Computed values

[r2SCAN+D3(BJ)-ATM] Sc4ZrAg5(110) surface (space group P4/mmm, no. 123), 9.5 Å film: theoretical VBM–CBM gap = 0.0 eV
[DFT (r2SCAN)] ZrNb3O6 (space group R-3, no. 148), Hf(Nb), 1 in 12: M_tot per cell = 1 Bohr magnetons, max. atomic spin moment ms = 0.126 Bohr magnetons
[HISS] Ti5As3 (space group P6_3/mcm, no. 193), neutral V(Ti) (5-fold site), 32-atom cell: DOS within ~0.4 eV of EF = 0.468 states/eV per atom
[DFT (r2SCAN)] Hf2BN (space group Cmcm, no. 63): DOS within ~0.4 eV of EF = 0.284 states/eV per atom